Simulation summary

Q: What does BLYP give for Ti3Fe4In (P4/mmm) (remark: doubtful: it includes the strain energy of another functional's geometry)?
A: The E_form is -0.18 eV per atom.

Q: What does PET-OMat-S (machine-learned potential) give for CoMn3Y2Si4 (P-4m2)?
A: The E_form is -0.69 eV per atom.